Formula, Case, Functional, Remark, Result
"Ge(100)-(2×1), with one H on each dimer atom", "etch step (*Ge)2(*GeH)Ge• + CH3Cl(g) → (*Ge)2(*GeH)GeCl + CH3(g) (the dangling bond taking Cl from CH3Cl), 1.28 nm² cell", r²SCAN+rVV10, -, ZPE correction to the activation energy from the adsorbed state -0.09 eV; zero-point correction to the barrier measured from the separated reactants -0.07 eV; vibrational zero-point correction to ΔE_ads of the unreacted molecule 0.02 eV; ΔZPE of reaction (isolated reactants to isolated products) -0.18 eV
α-cristobalite SiO2(101) with a single-silanol surface concentration of 4.9 × 10¹⁴ cm⁻², "reaction O-SiH2(SiH3)* + NH3 → O-SiH2(NH2)* + SiH4 (co-reactant's ligand exchange; following O-H* + Si3H8 → O-SiH2(SiH3)* + SiH4; the grafted Si is bonded to one O of the surface), 1.63 nm² cell", r²SCAN+rVV10, -, zero-point energy correction to the activation barrier from the adsorbed state -0.03 eV; zero-point vibrational energy (ZPVE) correction to the transition state energy with respect to the isolated reactants 0.07 eV; ΔZPE_ads (pre-reaction state) 0.09 eV; ΔZPE (separated reactants → separated products) -0.04 eV
β-Si3N4(0001) surface with 6.0 NH2/nm² and 6.0 NH/nm², "reaction N-H* + SiMe2Cl2 → N-SiMe2Cl* + HCl (first ligand exchange), 1.50 nm² cell", r²SCAN+rVV10, -, zero-point energy correction to the activation barrier from the adsorbed state 0.03 eV; zero-point vibrational energy (ZPVE) correction to the transition state energy with respect to the isolated reactants 0.07 eV; ΔZPE_ads (pre-reaction state) 0.03 eV
LaF3 (0001), "ligand transfer F* + HCOOH → HCOO* + HF, which hands HCOO to a top La atom (originally bonded to 9 F), 1.33 nm² cell", r²SCAN+rVV10, the saddle may be that of another motion, zero-point correction to the activation barrier from the adsorbed state -0.05 eV; ΔZPE‡ (separated reactants → TS) 0.00 eV
"Si(001)-2×1, otherwise clean", "reaction SnCl3* → SnCl2* + Cl* (decomposition of an adsorbed fragment; the group's Cl moves to a surface Si atom that is three or more bonds from its site, and its Sn atom bonds to a surface Si atom that is three or more bonds from its site) at neighbouring atoms of two dimers in one row (Si-SnCl3 and Si-Cl), 2.36 nm² cell", r²SCAN+rVV10, the surface rearranged as it relaxed, ΔZPE of the activation barrier 0.00 eV
clean Ge/Si(001)-(2×1) surface with three Ge layers on top, "reaction SiH4(g) → SiH3* + H* (dissociative adsorption) at the two atoms of one dimer (bare Ge and bare Ge), 2.36 nm² cell", r²SCAN+rVV10, -, zero-point energy correction to the activation energy from the adsorbed state -0.04 eV; difference in zero-point energy between the transition state and the separated reactants -0.02 eV; zero-point vibrational contribution to ΔE_ads in the pre-reaction state 0.02 eV; change in zero-point energy from the separated reactants to the product 0.04 eV
bare GaP(110), "etch step CH2F2(g) → CH2F (on 1 P) + F (on 1 Ga) (CH2F2 breaking its C-F bond), 1.25 nm² cell", r²SCAN+rVV10, -, "zero-point correction to the activation barrier from the adsorbed state -0.04 eV; ΔZPE‡ (separated reactants → TS) -0.01 eV; change in zero-point energy on adsorption, before reaction 0.03 eV; ΔE_ZPE for the reaction, from isolated reactants to product -0.01 eV"
"hydroxylated α-Al2O3(0001), with 15.3 bridging OH per nm²", "reaction O-H* + (O)2AlEt* → (O)3Al* + C2H6 (later ligand exchange; following O-H* + AlEt3 → O-AlEt2* + C2H6 and then O-H* + O-AlEt2* → (O)2AlEt* + C2H6; the grafted Al is bonded to two O and one OH of the surface), 1.37 nm² cell", r²SCAN+rVV10, -, "ZPE contribution to the activation energy -0.11 eV; ZPE contribution to the reaction energy, taken to the separated products -0.02 eV"
"H/Ge(001)-(2×1), H-covered everywhere but the reaction site", "reaction CH3* + H* → CH4(g) (recombinative desorption) at facing atoms of two dimer rows (Ge-CH3 and Sn-H), 2.56 nm² cell", r²SCAN+rVV10, -, "ZPE contribution to the activation energy -0.05 eV; ZPE contribution to the reaction energy, taken to the separated products 0.04 eV"
β-ZrF4(100) slab, "ligand transfer F* + SiFCl3 → Cl* + SiF2Cl2, which hands Cl to a top Zr atom (originally bonded to 6 F), 1.54 nm² cell", r²SCAN+rVV10, -, "zero-point correction to the activation barrier from the adsorbed state 0.00 eV; ΔZPE‡ (separated reactants → TS) 0.03 eV; change in zero-point energy on adsorption, before reaction 0.03 eV"
six-coordinate site of α-AlF3(01-12), "ligand transfer F* + BCl3 → Cl* + BFCl2, which hands Cl to a top Al atom (originally bonded to 6 F), 1.92 nm² cell", r²SCAN+rVV10, -, "zero-point correction to the activation barrier from the adsorbed state -0.01 eV; ΔZPE‡ (separated reactants → TS) 0.03 eV; change in zero-point energy on adsorption, before reaction 0.04 eV; ΔZPE of reaction (separated reactants → separated products) 0.01 eV"
clean GaSb(110), "reaction Si2H6(g) → SiH3* + SiH3* (dissociative adsorption; SiH3 goes to the Sb atom and SiH3 to the Ga atom) at two bonded surface atoms (bare Ga and bare Sb), 1.58 nm² cell", r²SCAN+rVV10, -, zero-point energy correction to the activation energy from the adsorbed state -0.05 eV; difference in zero-point energy between the transition state and the separated reactants -0.03 eV; zero-point vibrational contribution to ΔE_ads in the pre-reaction state 0.02 eV; change in zero-point energy from the separated reactants to the product 0.01 eV
clean AlN(10-10) surface, "reaction AsH3(g) → AsH2* + H* (dissociative adsorption; AsH2 goes to the Al atom and H to the N atom) at two top atoms that face each other across a trough (bare Al and bare N), 1.23 nm² cell", r²SCAN+rVV10, -, zero-point energy correction to the activation barrier from the adsorbed state -0.08 eV; zero-point vibrational energy (ZPVE) correction to the transition state energy with respect to the isolated reactants -0.01 eV; ΔZPE_ads (pre-reaction state) 0.07 eV; ZPE contribution to the product energy relative to the separated reactants 0.10 eV
Ru(10-10) with a terrace Cl density of 1.1 per nm², "etch step *RuO2Cl + *Cl → RuO2Cl2(g) (the Ru is an adatom, and takes Cl from the terrace), 0.92 nm² cell", r²SCAN+rVV10, r2SCAN+rVV10's magnetism here may be an artefact, zero-point-energy contribution to the activation barrier -0.01 eV; ΔE_ZPE for the reaction to the separated products 0.00 eV
(110)-oriented rutile SnO2 with a bare surface, "ligand transfer O* + COF2 → O-COF* + F*, which hands F to a top Sn atom (originally bonded to 5 O), 1.29 nm² cell", r²SCAN+rVV10, sensitive to the slab's thickness; the saddle covers only a later part of the step, zero-point correction to the activation barrier from the adsorbed state -0.04 eV; ΔZPE‡ (separated reactants → TS) 0.03 eV
fivefold site on the (01-12) surface of GaF3, "ligand transfer F* + B(CH3)3 → CH3* + BF(CH3)2, which hands CH3 to a top Ga atom (originally bonded to 5 F), 2.01 nm² cell", r²SCAN+rVV10, -, "zero-point correction to the activation barrier from the adsorbed state -0.03 eV; ΔZPE‡ (separated reactants → TS) 0.00 eV; change in zero-point energy on adsorption, before reaction 0.03 eV; ΔZPE of reaction (separated reactants → separated products) 0.01 eV"